First-principles data

Q: What does optB88-vdW give for a neutral Mg-on-Sr antisite in Sr3MgP (Pm-3m) (40-atom cell)?
A: The average DOS within approximately ±0.4 eV of the Fermi level is 0.795 states/eV per atom.

Task: estimate the PBEsol result for Sc4Pb2BaO9 (R-3m, no. 166).
Answer: formation energy per atom -2.88 eV/atom

Task: estimate the OFR2 result for RuCaBa2O6 (Fm-3m, no. 225) (remark: not the ground state).
Answer: average DOS within approximately ±0.4 eV of the Fermi level 0.367 states/eV per atom, spin polarization near the Fermi level 78.99 % and highest spin magnetic moment among all atomic sites 1.261 Bohr magnetons

Task: estimate the MS2 result for a neutral Te monovacancy (VTe) (site 2 of 3) in ordered CdS0.5Te0.5 (P3m1, no. 156) (supercell size: 36 atoms).
Answer: calculated max. energy gap near EF 0.469 eV and calculated electronic gap between occupied and empty levels 0.469 eV

Task: estimate the r2SCAN+D3(BJ) result for SnHfSe4 (P-1, no. 2).
Answer: atomic volume 26.3 Å3/atom

Task: estimate the r2SCAN+rVV10 result for TaTiFe (Imma).
Answer: net magnetic moment μ 0.35 μB per atom

Q: What does RS-DDH give for a substitutional As impurity at the N site (AsN) in CdCN2 (R-3m, no. 166) (substituted fraction x = 1/16)?
A: The calculated max. energy gap near EF is 3.187 eV and the calculated electronic gap between occupied and empty levels is 3.187 eV.

Q: What does HSE06 give for AuKO2 (Cmcm, no. 63)?
A: The calculated max. energy gap near EF is 3.228 eV and the calculated electronic gap between occupied and empty levels is 3.228 eV.

Task: estimate the HSE06 result for the (11-20) face of Co3RhIr2 (P3m1, no. 156) (thickness t = 3.9 Å) (remark: doubtful: it includes the strain energy of another functional's geometry).
Answer: surface formation energy 2.41 J m-2

Q: What does HSE06 give for Br substituting for Cl (site 1 of 3) in WCl4 (C2/m) (1 in 24) (remark: doubtful: it includes the strain energy of another functional's geometry)?
A: The energy of substitution is 0.37 eV.

Task: estimate the HSE06 result for AlCoMn2 (F-43m, no. 216) (remark: doubtful: the moment doesn't fit the electron count, so bands are partly filled on this k-mesh).
Answer: calculated electronic gap between occupied and empty levels 0.000 eV and highest spin magnetic moment among all atomic sites 3.819 Bohr magnetons

Q: What does r2SCAN give for the (11-20) face of AuLaO (R-3m, no. 166) (thickness t = 10.1 Å)?
A: The ionization energy is 3.70 eV.